Calculated properties

r²SCAN+rVV10 with HSE06 band edges predicts that Sc2Si2O7(010) [C2/m] on top of RbLuO2(0001) [R-3m] has a valence offset (film less substrate) of -0.96 eV and a conduction offset (film less substrate) of 0.25 eV.
r²SCAN+rVV10 predicts that AlGaAs2(112) [P-4m2] [zincblende (110)] with a Ti2GaC(0001) [P63/mmc] overlayer has a shortest distance across of 2.52 Å and an interface dipole of 0.39 eV.
r²SCAN+rVV10 predicts that I41md TaP(103) on P21/c La2SiO5(10-1) has a shortest distance across of 1.96 Å and an interface dipole of 1.76 eV.
r²SCAN+rVV10 predicts that Te(10-10) [P3121] with a TiC(100) [Fm-3m] overlayer has a shortest distance across of 2.56 Å and an interface dipole of -0.14 eV.
r²SCAN with HSE06 band edges predicts that crystalline HfVN2 deposited on a-ZrO2, with 2 interfacial O atoms per nm² (remark: a learned potential made the glass; doubtful) has a hole barrier of 4.108 eV.
r²SCAN+rVV10 predicts that AgAlTe2(110) [I-42d] on top of InAs(110) [F-43m] (remark: not checked against measurements) has a valence offset (film less substrate) of -0.05 eV and a conduction offset (film less substrate) of 1.50 eV.
r²SCAN with hybrid band edges predicts that the a-NdO1.09N0.27/GaN interface (remark: a learned potential made the glass; 4f levels left out) has a hole barrier of -0.693 eV.
r²SCAN+rVV10 with HSE06 band edges predicts that MoO2(100) [P42/mnm] deposited on BaO2(110) [I4/mmm] (remark: this method failed a lab check: a barrier's change between two metals on one substrate) has an electron barrier of 2.80 eV and a hole barrier of 1.06 eV.
HSE06+SOC predicts that the MgS1−xSex (x = 0.125)/InxAl1−xP (x = 0.75) heterojunction on Ge(110) (remark: this method failed a lab check: barrier for electrons) has an electron barrier from the first layer into the second of -0.396 eV.
r²SCAN+rVV10 predicts that CaMg2Sb2(10-11) [P-3m1] with a ScPtSb(100) [F-43m] overlayer has a work of separation of 1.17 J/m², a shortest distance across of 2.62 Å and an interface dipole of 0.85 eV.
r²SCAN+rVV10 gives Cu3PSe4(110) [Pmn21] with a Ta(100) [Im-3m] overlayer a shortest distance across of 2.54 Å and an interface dipole of -0.67 eV.
r²SCAN with HSE06 band edges gives VRh3 deposited on ZnSe(110) (remark: this method failed its lab check) an electron barrier of 0.92 eV and a hole barrier of 1.37 eV.
r²SCAN+rVV10 gives Cu(001) on top of Si-terminated Mo3Si(110) a work of separation of 3.46 J/m², a work of adhesion (at most twice the metal's surface energy) of 3.46 J/m², a contact angle of 45 degrees and a spacing of 1.64 Å.
r²SCAN+rVV10 with HSE06 band edges predicts that Os(0001) on GaN(10−10) (wurtzite structure) has an electron barrier of 1.50 eV.
r²SCAN with hybrid band edges predicts that the a-Zr0.6Ba0.4O1.16N0.29/GaN interface (remark: a learned potential made the glass) has a hole barrier of -0.221 eV.
r²SCAN with HSE06 band edges predicts that VNi2Ga deposited on AlN(000-1) (remark: this method failed its lab check) has an electron barrier of 2.53 eV and a hole barrier of 3.08 eV.
r²SCAN with HSE06 band edges gives Zr2Ni deposited on β-Ga2O3(100) (remark: this method failed its lab check) an electron barrier of 0.18 eV and a hole barrier of 4.00 eV.
r²SCAN+rVV10 gives the NiTe2–ML MoSSe (S side down) interface a unrelaxed work of separation of 0.305 J/m², a spacing of 3.409 Å, a work function of the contact of 4.656 eV and a change of vacuum level on adding the sheet of -0.559 eV.
r²SCAN+rVV10 predicts that CuInTe2(110) [I-42d] with an YNiBi(110) [F-43m] overlayer has a work of separation of 1.64 J/m², a shortest distance across of 2.58 Å and an interface dipole of -0.58 eV.
r²SCAN+rVV10 gives CaPtO3(110) [Cmcm] with a MnIr(112) [P4/mmm] overlayer a shortest distance across of 1.78 Å and an interface dipole of -0.89 eV.
r²SCAN+rVV10 gives R-3m YOF(0001) on monolayer MoS2 (remark: this method missed its lab check) a static permittivity of the film's bulk crystal along the normal of 11.3 and an electronic permittivity of the film's bulk crystal along the normal of 3.11.
r2SCAN gives Ni deposited on α-Ga2O3(11-20) an interface energy of 2.39 J/m².
r²SCAN+rVV10 predicts that La2O3(110) [Ia-3] with an ErMg(110) [Pm-3m] overlayer (remark: this method failed a lab check: work of separation) has a work of separation of 1.23 J/m².
r²SCAN+rVV10 gives Rh2S3(100) [Pbcn] with a TiN(100) [Fm-3m] overlayer a shortest distance across of 2.50 Å and an interface dipole of -2.20 eV.
r²SCAN+rVV10 predicts that I4/mmm Rb2CaH4(001) on I-42m Cu2CdSnTe4(001) has a work of separation of 0.57 J/m², a shortest distance across of 1.60 Å and an interface dipole of -1.96 eV.
r²SCAN+rVV10 with HSE06 band edges predicts that OsP2(010) [Pnnm] on top of WSe2(0001) [P63/mmc] has a valence offset (film less substrate) of -0.85 eV and a conduction offset (film less substrate) of -0.88 eV.
r²SCAN with HSE06 band edges gives Yb3Ge5 on AlGaN2(0001) (remark: this method failed its lab check) an electron barrier of 1.33 eV and a hole barrier of 2.85 eV.
r²SCAN+rVV10 with HSE06 band edges gives Pnma SnSe(100) on Fm-3m ZrO2(111) a valence offset (film less substrate) of 2.95 eV and a conduction offset (film less substrate) of -1.06 eV.
r²SCAN+rVV10 gives ZnTe(100) [F-43m] with a Co2FeAl(100) [Fm-3m] overlayer (remark: this method failed a lab check: work of separation) a work of separation of 1.94 J/m².
r²SCAN+rVV10 gives Cr2AlC(0001) [P63/mmc] with a TiSi2(010) [Cmcm] overlayer a work of separation of 5.26 J/m², a shortest distance across of 2.39 Å and a contact potential of 0.55 eV.
r²SCAN with HSE06 band edges predicts that GdSi on GaAs(110) (remark: this method failed a lab check: a barrier's change between two contacts on one III–V crystal; this method failed a lab check: a barrier's change between two nitrides or other such compounds on Si or Ge; 4f levels left out) has an electron barrier of 0.33 eV and a hole barrier of 0.90 eV.
r2SCAN gives RhGe deposited on β-Ga2O3(100) an interface energy of 1.98 J/m².